First-principles data

Task: estimate the DFT (r2SCAN) result for RuZrSi2 in R-3m (with the lattice vectors of ZrCoSi2).
Answer: basal-plane resistivity scaling figure of merit (ρ0λ) 11.30 10⁻¹⁶ Ω m² and ρ0λ along c 19.77 10⁻¹⁶ Ω m²

Task: estimate the DFT (r2SCAN) result for ScPt2Cd in I-4m2 (on the lattice of ScPt2In).
Answer: basal-plane resistivity scaling figure of merit (ρ0λ) 14.75 10⁻¹⁶ Ω m² and ρ0λ along c 15.97 10⁻¹⁶ Ω m²

Task: estimate the DFT (PBEsol) result for In2AgLa in R3m (with the lattice vectors of SrAgIn2).
Answer: basal-plane resistivity scaling figure of merit (ρ0λ) 16.72 10⁻¹⁶ Ω m² and ρ0λ along c 23.59 10⁻¹⁶ Ω m²

Q: What does DFT (PBEsol) give for AlMo2Ti3 in P4/mmm?
A: The basal-plane resistivity scaling figure of merit (ρ0λ) is 5.738 10⁻¹⁶ Ω m², the ρ0λ along c is 25.42 10⁻¹⁶ Ω m², the polycrystalline Poisson's ratio ν (Hill average) is 0.378, the vL (polycrystal) is 5.700 km s⁻¹, the transverse wave speed cT in a polycrystalline solid is 2.529 km s⁻¹ and the Debye characteristic temperature from elastic data is 339.9 K.